DFT results

At the HSE level, the neutral barium vacancy in Ba1 Ga2 Pt2 (space group P4/nmm) (cell size N<sub>atoms</sub> = 30) shows a mean density of states in a window of roughly ±0.4 eV centred on E<sub>F</sub> of 0.428 states/eV per atom.
At the GGA-PBEsol level, Pt2Ni3 (space group I4/mmm) shows a mean density of states in a window of roughly ±0.4 eV centred on E<sub>F</sub> of 1.572 states/eV per atom, a spin polarization near the Fermi level of -41.91 % and a maximum site-projected spin moment of 0.704 Bohr magnetons.
At the LDA level, the neutral zinc vacancy in Ag1 Ca1 Zn4 (space group F-43m) (cell size N<sub>atoms</sub> = 24) (remark: doubtful) shows a mean density of states in a window of roughly ±0.4 eV centred on E<sub>F</sub> of 0.356 states/eV per atom.
At the r²SCAN level, Sc3 Zr1 (space group P-6m2) shows a mean density of states in a window of roughly ±0.4 eV centred on E<sub>F</sub> of 1.523 states/eV per atom.
According to rMS-RPBEl, a chlorine dopant on a sulfur site in Nb5 S4 (space group I4/m) (substituted fraction x = 1/12) has a mean density of states in a window of roughly ±0.4 eV centred on E<sub>F</sub> of 0.489 states/eV per atom.
At the WC level, Hf6PdSb (space group Pm-3) shows a mean density of states in a window of roughly ±0.4 eV centred on E<sub>F</sub> of 0.958 states/eV per atom.
At the r²SCAN level, Co1 Fe1 P2 Pd2 (space group P-4m2) shows a mean density of states in a window of roughly ±0.4 eV centred on E<sub>F</sub> of 0.544 states/eV per atom.
At the HISS level, a platinum dopant on a gold site (site 4 of 4) in Al8 Au4 Ca1 Si1 (space group P4mm) (substituted fraction x = 1/8) shows a mean density of states in a window of roughly ±0.4 eV centred on E<sub>F</sub> of 0.232 states/eV per atom.
At the r²SCAN+D3(BJ)-ATM level, an oxygen dopant on a nitrogen site (site 8 of 8) in Hf2 N8 Ta1 Zr5 (space group P1) (substituted fraction x = 1/16) shows a mean density of states in a window of roughly ±0.4 eV centred on E<sub>F</sub> of 0.273 states/eV per atom.
According to GGA-PBEsol, a neutral V-on-Mg antisite (site 1 of 3) in Mg6VFeO8 (space group P4/mmm) (32-atom cell) has a mean density of states in a window of roughly ±0.4 eV centred on E<sub>F</sub> of 0.358 states/eV per atom, a spin polarization near the Fermi level of 12.52 %, a total spin moment m<sub>s</sub> of the cell of 15.06 Bohr magnetons and a maximum site-projected spin moment of 3.151 Bohr magnetons.
According to r²SCAN+D3(BJ), Sb substituting for Te (site 4 of 4) in HfZr3Se4Te4 (space group Cm) (6.25% Sb) has a mean density of states in a window of roughly ±0.4 eV centred on E<sub>F</sub> of 0.185 states/eV per atom.
At the r²SCAN level, Cr8 Ga1 Ta3 (space group P3m1) shows a mean density of states in a window of roughly ±0.4 eV centred on E<sub>F</sub> of 0.711 states/eV per atom.
According to r²SCAN+rVV10, Cr1 In1 Pt6 (space group P4/mmm) has a mean density of states in a window of roughly ±0.4 eV centred on E<sub>F</sub> of 0.883 states/eV per atom, a spin polarization near the Fermi level of 38.36 % and a maximum site-projected spin moment of 3.096 Bohr magnetons.
At the r²SCAN level, a neutral zinc antisite on the palladium site in La1 Mg1 Pd2 Zn1 (space group I-4m2) (cell size N<sub>atoms</sub> = 25) shows a mean density of states in a window of roughly ±0.4 eV centred on E<sub>F</sub> of 0.500 states/eV per atom.
At the HSE level, Ga substituting for In in AgInSn (space group F-43m) (1 in 8) (remark: doubtful) shows a mean density of states in a window of roughly ±0.4 eV centred on E<sub>F</sub> of 0.279 states/eV per atom.
According to HSE, a neutral nickel antisite on the silicon site in Ni2 Sc1 Si1 (space group P6<sub>3</sub>/mmc) (cell size N<sub>atoms</sub> = 32) has a mean density of states in a window of roughly ±0.4 eV centred on E<sub>F</sub> of 0.421 states/eV per atom.